amorphous SiO2 surface with 4.1 F atoms per nm², reaction F* + Hf(MeCp)2Me(OMe) → Me* + Hf(MeCp)2F(OMe) (Hf(MeCp)2Me(OMe) = methoxo(methyl)bis(methylcyclopentadienyl)hafnium), 1.45 nm² cell by optB88-vdW//r²SCAN+rVV10 (remark: r2SCAN+rVV10 missed its lab check on barriers; a lower path may exist; one patch of a glass that a learned potential made; the slab has a lower form) -> saddle-point energy relative to the isolated reactants 0.07 eV
clean copper (111) surface, reaction [C6H6O3P]* + HfCl4 → Cl* + [C6H6O3P]HfCl3* at a full inhibitor layer of phenylphosphonic acid (bound by PhPO3H2 → PC6H6O3* + ½ H2; 4.7 per nm²), 1.48 nm² cell by rev-vdW-DF2//r²SCAN+rVV10 (remark: not checked against measurements; a higher saddle may lie on the way; from a constrained structure, not a true saddle; includes a rearrangement of the surface) -> saddle-point energy relative to the isolated reactants 1.06 eV, energy barrier with respect to the adsorbed state 1.38 eV
amorphous HfO2 surface with 6.7 F atoms per nm², reaction F* + MoO2Cl2 → MoO2FCl2* (bound by one of its O in the place of that F), 1.19 nm² cell by HSE06-D3(BJ)//r²SCAN+rVV10 (remark: r2SCAN+rVV10 missed its lab check on barriers; a lower path may exist; one patch of a glass that a learned potential made; the slab has a lower form) -> saddle-point energy relative to the isolated reactants -0.21 eV
Ru(0001), with a quarter layer of O in hcp hollows (2×2), reaction HfCp(NMe2)3 → C11H22HfN3* + H* (by C-H scission, on the surface's metal atoms; HfCp(NMe2)3 = (cyclopentadienyl)tris(dimethylamido)hafnium), 1.01 nm² cell by RPBE//r²SCAN+rVV10 (remark: r2SCAN+rVV10 missed its lab check on barriers; crowded by its periodic images) -> saddle-point energy relative to the isolated reactants 1.95 eV
bare TiN(100) surface, reaction Ru(EtCp)2 → C14H17Ru* + H* (by C-H scission, on the surface's metal atoms; Ru(EtCp)2 = bis(ethylcyclopentadienyl)ruthenium) at a full inhibitor layer of (dimethylamino)dimethyl(octyl)silane (bound by SiMe2(nOct)(NMe2) → SiC12H28N* + ½ H2; 1.1 per nm²), less one molecule per cell,, 1.78 nm² cell by optB88-vdW//r²SCAN+rVV10 (remark: not checked against measurements; its electronic state is in doubt) -> saddle-point energy relative to the isolated reactants 0.18 eV, energy barrier with respect to the adsorbed state 1.59 eV, increase in TS energy caused by the inhibitor, relative to the uninhibited surface, each at its best site -0.03 eV
a-Si3N4 slab terminated by NH2 (4.3 nm⁻²) and NH (4.3 nm⁻²), reaction N-H* + MoCl5 → N-MoCl4* + HCl at a full inhibitor layer of phenol (bound by phenol → C6H5O* + H*; 1.7 per nm²), less one molecule per cell,, 1.16 nm² cell by r²SCAN+rVV10 (remark: not checked against measurements; its edge-sharing tetrahedra may be unusually reactive; one patch of a glass that a learned potential made; the slab has a lower form) -> saddle-point energy relative to the isolated reactants -0.93 eV, increase in TS energy caused by the inhibitor, relative to the uninhibited surface, each at its best site 0.06 eV, energy of the adsorbed products relative to the separated reactants -1.26 eV, energy of the separated products relative to the separated reactants -0.92 eV
clean tungsten (110) surface, reaction HfCp(OMe)3 → C8H13HfO3* + H* (by C-H scission; HfCp(OMe)3 = (cyclopentadienyl)trimethoxohafnium) at a full inhibitor layer of butanethiol (bound by BuSH → C4H9S* + ½ H2; 6.1 per nm²), 1.48 nm² cell by r²SCAN+rVV10 (remark: not checked against measurements; from a constrained structure, not a true saddle; the inhibitors move aside, over an unknown barrier) -> saddle-point energy relative to the isolated reactants 5.27 eV, energy barrier with respect to the adsorbed state 5.72 eV, increase in TS energy caused by the inhibitor, relative to the uninhibited surface, each at its best site 8.56 eV
hydroxylated wurtzite ZnO(0001), with 5.6 bridging OH per nm², reaction [C6H6N]* + HfCl4 → Cl* + [C6H6N]HfCl3 at a full inhibitor layer of aniline (bound by aniline + OH* → C6H6N* + H2O; 4.9 per nm²), less one molecule per cell,, 1.44 nm² cell by rev-vdW-DF2//r²SCAN+rVV10 (remark: not checked against measurements; from a constrained structure, not a true saddle; the constraint may raise the top; the polar slab has an unscreened field) -> saddle-point energy relative to the isolated reactants 0.86 eV, energy barrier with respect to the adsorbed state 1.34 eV